With PBEsol+DMFT, we obtain for MnCo2Ga3 (P4/mmm) (-3.6% biaxial strain in the (110) plane) a largest lasting moment of a d shell in the paramagnet of 2.422 μB and a largest instantaneous moment of a d shell of 2.887 μB.
Calculations on trigonal V4Ga2CN (P-3m1, no. 164) with PBEsol+DMFT yield a largest lasting moment of a d shell in the paramagnet of 0.235 μB, a largest instantaneous moment of a d shell of 1.845 μB and a mass enhancement of the quasiparticles of 1.288.
With PBEsol+DMFT, we obtain for orthorhombic Ta4CuNiAl4 (Amm2, no. 38) a largest lasting moment of a d shell in the paramagnet of 0.054 μB, a largest instantaneous moment of a d shell of 0.983 μB and a mass enhancement of the quasiparticles of 1.038.
With PBEsol+DMFT, we obtain for cubic Sc4Rh4Te3S (P-43m, no. 215) a largest lasting moment of a d shell in the paramagnet of 0.020 μB and a largest instantaneous moment of a d shell of 1.110 μB.
With PBEsol+DMFT, we obtain for rhombohedral Ta3Nb3Pt2 (R32, no. 155) a largest lasting moment of a d shell in the paramagnet of 0.141 μB, a largest instantaneous moment of a d shell of 1.732 μB and a mass enhancement of the quasiparticles of 1.069.
Calculations on orthorhombic TiMoSi (Ima2, no. 46) with PBEsol+DMFT yield a largest lasting moment of a d shell in the paramagnet of 0.125 μB, a largest instantaneous moment of a d shell of 1.764 μB and a mass enhancement of the quasiparticles of 1.136.
With PBEsol+DMFT, we obtain for L12 Fe3Pt (+1.2% (110) biaxial strain) a largest lasting moment of a d shell in the paramagnet of 2.291 μB and a largest instantaneous moment of a d shell of 2.648 μB.
With PBEsol+DMFT, we obtain for tetragonal Zr2NbAuN (P4/mmm, no. 123) a largest lasting moment of a d shell in the paramagnet of 0.169 μB, a largest instantaneous moment of a d shell of 1.726 μB and a mass enhancement of the quasiparticles of 1.065.
Calculations on tetragonal TaPd (P4/nmm, no. 129) (+1.5% (001) biaxial strain) with PBEsol+DMFT yield a largest lasting moment of a d shell in the paramagnet of 0.018 μB, a largest instantaneous moment of a d shell of 0.821 μB and a mass enhancement of the quasiparticles of 1.008.
With PBEsol+DMFT, we obtain for tetragonal LuTi2Ga4 (I4/mmm, no. 139) a largest lasting moment of a d shell in the paramagnet of 0.310 μB, a largest instantaneous moment of a d shell of 1.664 μB and a mass enhancement of the quasiparticles of 1.222.
Calculations on tetragonal TiNi2Al (I4/mmm, no. 139) with PBEsol+DMFT yield a largest lasting moment of a d shell in the paramagnet of 0.127 μB, a largest instantaneous moment of a d shell of 1.605 μB and a mass enhancement of the quasiparticles of 1.294.
Calculations on monoclinic TaV2N (C2/m, no. 12) with PBEsol+DMFT yield a largest lasting moment of a d shell in the paramagnet of 0.145 μB, a largest instantaneous moment of a d shell of 1.803 μB and a mass enhancement of the quasiparticles of 1.242.
Calculations on C40 CrSi2 (at a pressure of 10 GPa) with PBEsol+DMFT yield a largest lasting moment of a d shell in the paramagnet of 0.000 μB and a largest instantaneous moment of a d shell of 1.786 μB.
Calculations on B27 TiSi with PBEsol+DMFT yield a largest lasting moment of a d shell in the paramagnet of 0.019 μB, a largest instantaneous moment of a d shell of 1.638 μB and a mass enhancement of the quasiparticles of 1.135.
With PBEsol+DMFT, we obtain for tetragonal MgTiGa2 (P4/mmm, no. 123) a largest lasting moment of a d shell in the paramagnet of 0.246 μB, a largest instantaneous moment of a d shell of 1.691 μB and a mass enhancement of the quasiparticles of 1.271.
With PBEsol+DMFT, we obtain for NbOClBr2 (C2) a largest lasting moment of a d shell in the paramagnet of 0.052 μB and a largest instantaneous moment of a d shell of 1.500 μB.